When SbPbS2 (space group P6_3/mmc) is calculated with GGA-PBEsol, the electronic DOS in a window of about ±0.2 eV centered on the Fermi energy is 0.353 states/eV per atom.
We ran GGA-PBE on ordered Ga0.5Al0.5N (space group P3m1) (under biaxial strain of +2.4% in the (0001) plane) and found that its hole conductivity effective mass (directional harmonic mean) is 0.593 mₑ, its ΔE vs. the undeformed cell is 16.01 meV per atom and its average in-plane normal stress (+ tensile, − compressive) is 9.293 GPa.